According to r²SCAN+rVV10//rev-vdW-DF2, an adlayer of iPr-amd on Al-terminated θ-CuAl2(001) (1.83 nm² cell, iPr-amd: N,N'-diisopropylacetamidinate) (remark: not checked against measurements; the surface itself rearranges; at best metastable in rev-vdW-DF2; may be far too high, as forms that rebuild the surface were set aside) has a mean formation energy per adsorbate at 2.7 per nm², referenced to CH4(g), NH3(g) and H2(g) of 7.61 eV.
At the ωB97M-V//ωB97X-D3(BJ) level, the gas-phase dissociation Zn(OMe)2⁺ → Zn(OMe)⁺ + OCH3 (remark: not checked against measurements) shows a 0 K dissociation energy of 2.43 eV.
According to PBE0-D3(BJ)//ωB97X-D3(BJ), gaseous RhF2Cl (name: chlorodifluororhodium) (remark: not checked against measurements; a ground state's spin is unsure) has an EA_ad of 3.51 eV and a vertical detachment energy of the anion of 3.84 eV.
At the r²SCAN-D4/SMD//B3LYP-D4 level, hydrolytic cleavage of the silicon–carbon bond of the low-k organosilicate model compound SiF3-CH3 by H3O⁺ in aqueous acid (6 additional explicit H₂O, etchant at 1 mol L⁻¹, associative reaction path) (remark: this method missed its lab check; the change with temperature is unreliable; probably too high, as the hydronium must stay beside the bond) shows a log10(k_Eyring/s⁻¹) per bond at 80 °C with 1 mol/L etchant of -9.2 and a log10(k_Eyring/s⁻¹) per bond at 160 °C with 1 mol/L etchant of -7.0.
According to LAK ΔSCF on r²SCAN geometries, an In atom (neighbours O at 2.08, 2.09, 2.12, 2.17 and 2.22 Å; nearest metal Zn at 3.02 Å; 2.47 Å from the defect) at an O vacancy (charge +2; the missing O was bonded to 2 In and 2 Ga; nearest metals In at 2.2 Å, In at 2.5 Å, Ga at 2.5 Å, Ga at 2.6 Å and In at 3.0 Å) in amorphous mixed oxide of indium, gallium and zinc in the atomic proportions 2:1:1 (remark: not checked against measurements; a learned potential made the glass; includes a lasting rearrangement of the glass; without the cell's charged background, about 0.2 eV higher per unit of positive charge) has an In 3d chemical shift in binding energy, referenced to the average of all In sites in the defect-free film of 0.14 eV.
According to LDA, La-doped wurtzite AlN with La on 4.17% of cation sites (cell and ions relaxed to zero stress, single Al46La2N48 SQS cell) (remark: not checked against measurements) has an a-axis lattice parameter of 3.122 Å and a c lattice parameter of 4.998 Å.
At the ωB97X-D3(BJ) level, gaseous Zr(CF3)(OMe)3 (name: trimethoxo(trifluoromethyl)zirconium) shows a Hirshfeld atomic charge of Zr of 0.83 e, a Hirshfeld charge on the CF₃ group of -0.30 e and a partial charge on each coordinated methoxy group in the Hirshfeld scheme of -0.17 e.
According to RPBE//r²SCAN+rVV10, the reaction F(g) → F(surface) on F adsorbed on clean InP(110), coverage 5.4 nm⁻² (1.47 nm^2 surface supercell) (remark: r2SCAN+rVV10 missed its lab check on metals; a rebuilt layer, which a real surface needn't reach) has a mean energy of reaction for building up this coverage from zero of -3.99 eV.
According to r2SCAN, a La substitutional on B (La_B) in c-boron arsenide (charge state 0, optimized geometry with off-center La) (remark: its structure depends on the supercell's size) has a distance r(La–As) to the 3 nearest As atoms adjacent to La or to its site before relaxation of 2.61 Å, a distance r(La–B) to the 3 nearest B atoms adjacent to La or to its site before relaxation of 2.80 Å and a lanthanum–arsenic separation for the 4th closest As in the combined coordination environment of La and its unrelaxed site of 2.96 Å.
At the r²SCAN-D4//ωB97X-D3(BJ) level, the product complex of the gas-phase reaction Ru(EtCp)2 + SiH(NH2)3 → RuH(EtCp) + Si(NH2)3(cyclo[C(CH2CH3)CHCHCHCH]) (singlet; second reactant: a molecular model of a hydride on nitride; surface modeled: silicon nitride) (remark: not checked against measurements) shows a relative enthalpy ΔH at 298 K (isolated reactants taken as zero) of 78.5 kJ/mol.
At the scalar-relativistic Hartree-Fock level, a free pair of neutral chromium and tin atoms (lowest-lying state found, measured from the free-atom dissociation limit) (remark: not checked against measurements) shows an interaction potential at an internuclear distance of 0.3 Å of 7762.1 eV, an interaction potential at an internuclear distance of 0.35 Å of 5230.9 eV, an interaction potential at an internuclear distance of 0.4 Å of 3661.5 eV, an interaction potential at an internuclear distance of 0.45 Å of 2652.1 eV, an interaction potential at an internuclear distance of 0.5 Å of 1963.4 eV and an interaction potential at an internuclear distance of 0.6 Å of 1066.7 eV.
According to PBE0-D3(BJ)//ωB97X-D3(BJ), Br-atom loss on electron ionization of gaseous TaClBr (products: TaCl⁺ + Br + 2 e⁻) (remark: not checked against measurements; a ground state's spin is unsure) has a thermodynamic threshold (T = 0 K) of 11.89 eV.
At the HSE06-D3(BJ)//r²SCAN+rVV10 level, the reaction PH3(g) → PH2* + H* (dissociative adsorption; PH2 goes to the Si atom and H to the Sn atom) at the two atoms of one dimer (bare Si and bare Sn) on clean Si(001)-2×1 (2.36 nm² cell) (remark: not checked against measurements) shows a reactant adsorption energy (negative if bound) of -1.54 eV, an energy of the product relative to the separated reactants of -1.64 eV and a reaction energy relative to the separated reactants, product at the best site found of -1.71 eV.
According to r2SCAN, an In atom (bonded to 5 O; 3.17 Å from the defect) at an O vacancy holding one H (charge -1; as H on metal; the missing O was bonded to 3 In; nearest metals In at 2.1 Å, In at 2.4 Å, In at 2.5 Å, In at 3.2 Å and In at 3.6 Å) in a-In2O3 (remark: such values missed their lab check, which had only other elements; a learned potential made the glass; it may ionize in a larger cell; metals trap two of the electrons, and in HSE06 such forms are almost never as stable as charge +1; includes a lasting rearrangement of the glass) has a ¹¹⁵In quadrupolar coupling constant C_Q of 188 MHz and a ηQ of 0.77.
At the r²SCAN ΔSCF level, an In atom (neighbours O at 2.03, 2.09, 2.16, 2.20 and 2.29 Å; nearest metal Ga at 2.95 Å) in low-density amorphous structure of InGaZnO4 at 5.24 grams per cubic centimetre (defect-free, melt-quenched sample 7) (remark: not checked against measurements; a learned potential made the glass) shows an In 3d chemical shift in binding energy, referenced to the average of all In sites in the defect-free film of 0.03 eV.
At the HSE06-D3(BJ)//r²SCAN+rVV10 level, the reaction Hf* + 4 F* + Hacac(g) → Hf vacancy + HfF3(acac)(g) + HF(g) at a top Hf atom (originally bonded to 6 F) on (100) surface of HfF4 (1.52 nm^2 surface supercell) (remark: r2SCAN+rVV10 missed its lab check on which materials etch) shows a total reaction energy per atom removed of 2.93 eV.